* second transition state in the aqueous oxidation of the Si-Ge bond of SiH-Ge at a corner of a ten-atom cage cut from silicon and capped with H, as on a (111) face, with Si elsewhere (a cluster model of SiGe) by H2O2, 3 further explicit waters, etchant at 1 mol/L, multistep oxidation; at this point: Ge-O forms, Si-Ge breaks, O-O breaks and H transfer: ωB97M-V/SMD//B3LYP-D4 Wiberg bond index of the Si–Ge bond to the leaving group 0.70, IAO atomic charge at the Si centre 0.48 e, q_IAO(leaving Ge) 0.04 e
* first saddle point along the Si–Ge bond-breaking path for Si(GeH3)F2-GeH3 (SiGe cluster model) + H2O in the aqueous phase, 3 further explicit waters, in pure water, associative path; at this point: Si-O forms and 2 H transfers: ωB97M-V/SMD//B3LYP-D4 Wiberg bond index of the Si–Ge bond to the leaving group 0.89, IAO atomic charge at the Si centre 1.27 e, q_IAO(leaving Ge) 0.13 e, Si-O Wiberg bond order (forming bond) 0.49